Simulation summary

| Crystal | Space group | Functional | Calculated smallest valence-to-conduction band gap at the same k-point [eV] |
|---|---|---|---|
| Cu2Tl2SiGeSe8 | C2 | r²SCAN | 0.571 |